MnCu3In4 in I4/mmm by PBEsol (remark: doubtful: the cell and its end members may not have kept one structure) -> energy of mixing from MnIn and CuIn in the P4/mmm structure -33.70 meV/atom